Calculated properties

At the phonons at Γ and the response to a field (r2SCAN+rVV10) level, Sr5Sn2P6 (space group Pbam, No. 55) shows a static permittivity, as AMSET was given it of 15.6 and a polar phonon's effective energy of 30 meV.

According to phonons at Γ and the response to a field (r2SCAN+rVV10), MgIn2GeN4 (space group Pmn21, No. 31) (temperature: 300, bands: hse06, carriers: holes, doping: 19) has a static permittivity, as AMSET was given it of 10.4 and a polar phonon's effective energy of 76 meV.

At the phonons at Γ and the response to a field (r2SCAN+rVV10) level, KNO3 phase II shows a static permittivity, as AMSET was given it of 4.0 and a polar phonon's effective energy of 29 meV.

According to phonons at Γ and the response to a field (r2SCAN), CaHfN2 (space group R-3m, No. 166) has a static permittivity, as AMSET was given it of 62.9 and a polar phonon's effective energy of 72 meV.

At the phonons at Γ and the response to a field (r2SCAN+rVV10) level, Al4SiC4 (space group P63mc, No. 186) shows a static permittivity, as AMSET was given it of 14.4 and a polar phonon's effective energy of 87 meV.

According to phonons at Γ and the response to a field (r2SCAN), SrCaSn (space group Pnma, No. 62) (temperature: 300, bands: hse06, carriers: electrons, doping: 19) has a static permittivity, as AMSET was given it of 23.0 and a polar phonon's effective energy of 17 meV.

According to phonons at Γ and the response to a field (r2SCAN+rVV10), Ag2In2Te3S (space group C2, No. 5) has a static permittivity, as AMSET was given it of 11.9 and a polar phonon's effective energy of 20 meV.

At the phonons at Γ and the response to a field (r2SCAN) level, CuGaSeS (space group Cc) (temperature: 600, bands: hse06, carriers: electrons, doping: 19) shows a static permittivity, as AMSET was given it of 10.8 and a polar phonon's effective energy of 35 meV.

At the phonons at Γ and the response to a field (r2SCAN) level, BeAl2S4 (space group I-4, No. 82) (temperature: 600, bands: hse06, carriers: holes, doping: 19) shows a static permittivity, as AMSET was given it of 7.3 and a polar phonon's effective energy of 60 meV.

According to phonons at Γ and the response to a field (r2SCAN), Mg2InPN4 (space group Pmn21, No. 31) has a static permittivity, as AMSET was given it of 9.1 and a polar phonon's effective energy of 82 meV.

According to phonons at Γ and the response to a field (r2SCAN+rVV10), Cd2ZnTe3 (space group Cc, No. 9) (temperature: 600, bands: hse06, carriers: holes, doping: 19) has a static permittivity, as AMSET was given it of 10.5 and a polar phonon's effective energy of 22 meV.

At the phonons at Γ and the response to a field (r2SCAN) level, skutterudite Rh2Ge3S3 shows a static permittivity, as AMSET was given it of 19.1 and a polar phonon's effective energy of 30 meV.

According to phonons at Γ and the response to a field (r2SCAN), La3Cu3Sb4 (space group I-43d, No. 220) has a static permittivity, as AMSET was given it of 27.5 and a polar phonon's effective energy of 17 meV.

At the phonons at Γ and the response to a field (r2SCAN) level, Mg2Zn3SeS4 (space group I-4m2, No. 119) shows a static permittivity, as AMSET was given it of 7.8 and a polar phonon's effective energy of 42 meV.

According to phonons at Γ and the response to a field (r2SCAN+rVV10), Mg4Te3Se (space group P-43m) (temperature: 300, bands: hse06, carriers: electrons, doping: 19) has a static permittivity, as AMSET was given it of 7.1 and a polar phonon's effective energy of 38 meV.

At the phonons at Γ and the response to a field (r2SCAN) level, Nb2Pd3Se8 (space group Pbam, No. 55) shows a static permittivity, as AMSET was given it of 15.1 and a polar phonon's effective energy of 17 meV.